Computed values

## HfNb3Ga2N2 (P3m1)
PBEsol results
c33: 276.2 GPa
c44: 133.5 GPa
ν_VRH: 0.284
longitudinal sound velocity vl (polycrystalline): 5.755 km/s
transverse wave speed cT in a polycrystalline solid: 3.159 km/s
Debye temperature from elastic constants: 432.9 K

## In2Al5N4As3 (Cm), in the unit cell of In2Ga5N4As3
AM05 results
density of states N(E) averaged over approximately EF ± 0.4 eV: 0.094 states/eV per atom

## SrCaCdAsSb (Cmc21)
MS1 results
formation enthalpy: -0.9 eV per atom

## Hf2TiSiC4 (P3m1), pressure: 8 GPa
PBE0 results
computed bandgap energy: 2.3 eV